Task: estimate the PBE result for ordered In0.5Al0.5Bi (space group Amm2).
Answer: density of states N(E) averaged over approximately EF ± 0.2 eV 0.361 states/eV per atom and mean Fermi velocity ⟨vF⟩ 9.658 10⁵ m/s

Q: What does PBEsol give for Nb4CrN5 (space group I4/mmm) (remark: not the ground state)?
A: The density of states N(E) averaged over approximately EF ± 0.2 eV is 0.451 states/eV per atom, the spin polarisation of the electronic states near the Fermi level is 7.25 % and the largest local magnetic moment (spin contribution) is 2.205 μB.

Task: estimate the PBE result for full-Heusler Co2MnSi (strained +2.25% in shear between [110] and [001]).
Answer: density of states N(E) averaged over approximately EF ± 0.2 eV 0.293 states/eV per atom, mean Fermi velocity ⟨vF⟩ 5.316 10⁵ m/s, spin polarisation of the electronic states near the Fermi level 99.38 % and largest local magnetic moment (spin contribution) 2.843 μB
Measurements on unstrained Co2MnSi (Heusler, Fm-3m) find an ordered moment of 3.57 μB (for Mn).

Q: What does PBEsol give for InGaNAs (space group R3m)?
A: The density of states N(E) averaged over approximately EF ± 0.2 eV is 0.328 states/eV per atom.

Q: What does LAK give for VMoN2 (space group P63/mmc) (-0.8% biaxial strain in the (0001) plane)?
A: The density of states N(E) averaged over approximately EF ± 0.2 eV is 0.260 states/eV per atom.

Q: What does PBE+rVV10L give for LaPdGa2 (space group Cmmm) (-1% uniaxial strain along [001])?
A: The density of states N(E) averaged over approximately EF ± 0.2 eV is 0.637 states/eV per atom.

Q: What does rev-vdW-DF2 give for TaSiCSn (space group Pmm2)?
A: The density of states N(E) averaged over approximately EF ± 0.2 eV is 0.521 states/eV per atom.

Q: What does PBEsol give for Sr2HfTaO6 (space group I4/m)?
A: The density of states N(E) averaged over approximately EF ± 0.2 eV is 0.211 states/eV per atom.